{"formula": "rhombohedral VSnO2", "sg": "R-3m, No. 166", "xc": "LDA+U", "D(E) averaged from about 0.2 eV below to about 0.2 eV above EF [states/eV per atom]": 0.102, "DOS spin polarization near EF [%]": 9.73, "largest local magnetic moment (spin contribution) [μB]": 1.849}
{"formula": "trigonal TaCrSiC3", "sg": "P3m1, No. 156", "xc": "DFT (r2SCAN)", "D(E) averaged from about 0.2 eV below to about 0.2 eV above EF [states/eV per atom]": 0.349, "DOS spin polarization near EF [%]": -36.06, "largest local magnetic moment (spin contribution) [μB]": 2.022}
{"formula": "tetragonal YAlSi", "sg": "I4_1md, No. 109", "xc": "M11-L", "D(E) averaged from about 0.2 eV below to about 0.2 eV above EF [states/eV per atom]": 0.186}
{"formula": "hexagonal Mg3Rh2PdIn3", "sg": "P-62m, No. 189", "xc": "HISS", "D(E) averaged from about 0.2 eV below to about 0.2 eV above EF [states/eV per atom]": 0.324}
{"formula": "cubic Hf2MnPd", "sg": "Fm-3m, No. 225", "xc": "DFT (r2SCAN)", "D(E) averaged from about 0.2 eV below to about 0.2 eV above EF [states/eV per atom]": 0.861, "average vF [10⁵ m/s]": 3.515, "Voigt–Reuss–Hill shear modulus [GPa]": 59.12, "modulus of elasticity (Hill average) [GPa]": 158.9, "C11 [GPa]": 248.6, "C12 [GPa]": 130.6}
{"formula": "NiCo2SiGe", "sg": "P-6m2", "case": "at 12 GPa", "xc": "AM05", "D(E) averaged from about 0.2 eV below to about 0.2 eV above EF [states/eV per atom]": 0.834}
{"formula": "rhombohedral FeGeF6", "sg": "R-3, No. 148", "xc": "LDA+U", "remark": "doubtful: the run may have ended in a false, metastable or unconverged electronic or spin state", "D(E) averaged from about 0.2 eV below to about 0.2 eV above EF [states/eV per atom]": 0.629, "DOS spin polarization near EF [%]": -99.98}
{"formula": "trigonal Zr3S4Te2", "sg": "P3m1, No. 156", "case": "under biaxial strain of -3% in the (0001) plane", "xc": "LDA (VWN)", "D(E) averaged from about 0.2 eV below to about 0.2 eV above EF [states/eV per atom]": 0.286}
{"formula": "LiCu2Ge", "sg": "Fm-3m", "xc": "DFT (LDA)", "D(E) averaged from about 0.2 eV below to about 0.2 eV above EF [states/eV per atom]": 0.221, "average vF [10⁵ m/s]": 11.11, "Voigt–Reuss–Hill shear modulus [GPa]": 49.16, "modulus of elasticity (Hill average) [GPa]": 129.8, "C11 [GPa]": 142.0, "C12 [GPa]": 109.2}
{"formula": "trigonal Pb2SiC", "sg": "P3m1, No. 156", "xc": "DFT-PBEsol", "D(E) averaged from about 0.2 eV below to about 0.2 eV above EF [states/eV per atom]": 0.442}
{"formula": "tetragonal Mg2Sc2Cu3Zn", "sg": "P-4m2, No. 115", "case": "in the unit cell of Mg2Sc2Au3Zn", "xc": "HSE12s", "D(E) averaged from about 0.2 eV below to about 0.2 eV above EF [states/eV per atom]": 0.603}
{"formula": "Sc2Ir3Ga", "sg": "R-3m", "case": "on the lattice of Y2Ir3Ga", "xc": "DFT-PBEsol", "D(E) averaged from about 0.2 eV below to about 0.2 eV above EF [states/eV per atom]": 0.710, "Drude plasma energy ħω_p averaged over directions [eV]": 3.816, "unscreened plasma energy in the basal plane [eV]": 2.968, "c-axis Drude plasma frequency [eV]": 5.106, "orientation-averaged ρλ product [10⁻¹⁶ Ω m²]": 13.58, "ρλ perpendicular to the c-axis [10⁻¹⁶ Ω m²]": 19.24}
{"formula": "monoclinic CuAl3", "sg": "P2_1/m, No. 11", "xc": "DFT-PBEsol", "D(E) averaged from about 0.2 eV below to about 0.2 eV above EF [states/eV per atom]": 0.333}
{"formula": "L12 Pt3Ni", "sg": "Pm-3m", "case": "+4.5% shear strain between [110] and [001]", "xc": "r²SCAN+rVV10", "D(E) averaged from about 0.2 eV below to about 0.2 eV above EF [states/eV per atom]": 1.050, "average vF [10⁵ m/s]": 3.418, "DOS spin polarization near EF [%]": -31.26, "largest local magnetic moment (spin contribution) [μB]": 1.030, "stress in shear [GPa]": 4.599}
{"formula": "monoclinic Ba4PtP", "sg": "P2/m, No. 10", "case": "under biaxial strain of -0.5% in the (010) plane", "xc": "DFT (LDA)", "D(E) averaged from about 0.2 eV below to about 0.2 eV above EF [states/eV per atom]": 0.693}
{"formula": "hexagonal TiAs", "sg": "P-6m2, No. 187", "xc": "TPSS", "D(E) averaged from about 0.2 eV below to about 0.2 eV above EF [states/eV per atom]": 0.564, "average vF [10⁵ m/s]": 2.873, "DOS spin polarization near EF [%]": -8.21, "largest local magnetic moment (spin contribution) [μB]": 0.575}
{"formula": "rhombohedral Hf2InN", "sg": "R3m, No. 160", "xc": "optB88-vdW", "D(E) averaged from about 0.2 eV below to about 0.2 eV above EF [states/eV per atom]": 0.363, "average vF [10⁵ m/s]": 4.866, "E − E(P63/mmc) [meV per atom]": 12.06}
{"formula": "tetragonal LuOs2Al2B", "sg": "P4/mmm, No. 123", "xc": "rev-vdW-DF2+U", "D(E) averaged from about 0.2 eV below to about 0.2 eV above EF [states/eV per atom]": 0.353}
{"formula": "RuAl5", "sg": "P-3m1", "xc": "OFR2", "D(E) averaged from about 0.2 eV below to about 0.2 eV above EF [states/eV per atom]": 0.460}
{"formula": "tetragonal Nb2RuNi", "sg": "P4/mmm, No. 123", "case": "in the unit cell of W2RuNi", "xc": "hybrid DFT (HSE06)", "D(E) averaged from about 0.2 eV below to about 0.2 eV above EF [states/eV per atom]": 0.637, "DOS spin polarization near EF [%]": -3.92, "largest local magnetic moment (spin contribution) [μB]": 0.204}
{"formula": "NdNiSi3", "sg": "I4mm", "xc": "DFT (r2SCAN)", "D(E) averaged from about 0.2 eV below to about 0.2 eV above EF [states/eV per atom]": 0.994, "DOS spin polarization near EF [%]": 75.06, "largest local magnetic moment (spin contribution) [μB]": 3.240}
{"formula": "tetragonal YRhInAl4", "sg": "P4/mmm, No. 123", "xc": "AM05", "D(E) averaged from about 0.2 eV below to about 0.2 eV above EF [states/eV per atom]": 0.259}
{"formula": "trigonal MgYSiGe2", "sg": "P3m1, No. 156", "xc": "WC", "D(E) averaged from about 0.2 eV below to about 0.2 eV above EF [states/eV per atom]": 0.333}
{"formula": "tetragonal ScRhPd2", "sg": "P4/mmm, No. 123", "xc": "r²SCAN+rVV10", "D(E) averaged from about 0.2 eV below to about 0.2 eV above EF [states/eV per atom]": 0.965, "average vF [10⁵ m/s]": 3.494}
{"formula": "tetragonal ordered Sr1.5Ca0.5Cu", "sg": "P4/mmm, No. 123", "xc": "BEEF-vdW", "D(E) averaged from about 0.2 eV below to about 0.2 eV above EF [states/eV per atom]": 1.007}
{"formula": "tetragonal Au6Pd", "sg": "P4/mmm, No. 123", "xc": "HISS+SOC", "D(E) averaged from about 0.2 eV below to about 0.2 eV above EF [states/eV per atom]": 0.232}
{"formula": "tetragonal MgRh2NiC", "sg": "P4/mmm, No. 123", "xc": "hybrid DFT (HSE06)", "D(E) averaged from about 0.2 eV below to about 0.2 eV above EF [states/eV per atom]": 0.082, "Voigt–Reuss–Hill shear modulus [GPa]": 103.4, "modulus of elasticity (Hill average) [GPa]": 267.4, "C11 [GPa]": 411.4, "C12 [GPa]": 149.4, "C13 [GPa]": 123.2}
{"formula": "cubic CoMn7", "sg": "Fm-3m, No. 225", "case": "in the unit cell of CoNi7", "xc": "hybrid DFT (HSE06)", "D(E) averaged from about 0.2 eV below to about 0.2 eV above EF [states/eV per atom]": 0.296, "DOS spin polarization near EF [%]": -32.97, "largest local magnetic moment (spin contribution) [μB]": 3.654}
{"formula": "WZrS2Se2", "sg": "P3m1", "case": "on the lattice of WVS2Se2", "xc": "r²SCAN+D3(BJ)", "D(E) averaged from about 0.2 eV below to about 0.2 eV above EF [states/eV per atom]": 0.229}
{"formula": "cubic MoZn3", "sg": "Pm-3m, No. 221", "xc": "MN15-L", "D(E) averaged from about 0.2 eV below to about 0.2 eV above EF [states/eV per atom]": 0.219, "average vF [10⁵ m/s]": 5.334}
{"formula": "Pt2CuGa", "sg": "Fm-3m", "xc": "LDA (VWN)", "D(E) averaged from about 0.2 eV below to about 0.2 eV above EF [states/eV per atom]": 0.474, "average vF [10⁵ m/s]": 6.299}
{"formula": "tetragonal Ti5Mo3", "sg": "P4/mmm, No. 123", "xc": "DFT-PBEsol", "D(E) averaged from about 0.2 eV below to about 0.2 eV above EF [states/eV per atom]": 1.595}